DFT results

MS1 gives ScZr2As in Cmcm, no. 63 a density of states within about 0.4 eV of the Fermi level of 0.829 states/eV per atom. r²SCAN predicts that Cu2SnTe3 in Cc, no. 9 has a density of states within about 0.4 eV of the Fermi level of 0.183 states/eV per atom. r2SCAN+SOC predicts that a S-for-C substitution (SC) (site 3 of 3) in Ti8C4O3 in C2/m, no. 12 (1 in 8) has a density of states within about 0.4 eV of the Fermi level of 0.449 states/eV per atom. GGA-PBEsol predicts that Zr2CoNiPd2Ge3 in Amm2 has a density of states within about 0.4 eV of the Fermi level of 0.607 states/eV per atom. PBEsol+U gives Cu3InO6 in Cmmm, no. 65 a density of states within about 0.4 eV of the Fermi level of 0.317 states/eV per atom, a spin polarisation near the Fermi level of -11.16 % and a largest spin moment on one atom of 0.863 μB. LDA gives a Cl-for-S substitution (ClS) in Sc4As2SeS in P2/m, no. 10 (1 in 4) a density of states within about 0.4 eV of the Fermi level of 0.449 states/eV per atom. HSE gives a Ge-for-Ti substitution (GeTi) in 1T-titanium diselenide (1 in 9) a density of states within about 0.4 eV of the Fermi level of 0.133 states/eV per atom. HSE predicts that Zr2TaMoC4 in P1, no. 1 has a density of states within about 0.4 eV of the Fermi level of 0.284 states/eV per atom. HSE03 predicts that neutral Li in an interstitial position (Li_i) in Ta2Sn3Se10 in P-3m1, no. 164 (45-atom cell) has a density of states within about 0.4 eV of the Fermi level of 0.311 states/eV per atom. N12 predicts that a neutral Rh vacancy (9-fold site) in Ce4Rh12Si in Im-3m (34-atom cell) has a density of states within about 0.4 eV of the Fermi level of 1.256 states/eV per atom. HSE gives Ta substituting for Ti (12-fold site) in Ti5Se4 in I4/m (1 in 15) a density of states within about 0.4 eV of the Fermi level of 0.488 states/eV per atom. rMS-RPBEl predicts that a Se-for-S substitution (SeS) (site 3 of 4) in PtSTe in Pm, no. 6 (1 in 16) has a density of states within about 0.4 eV of the Fermi level of 0.327 states/eV per atom.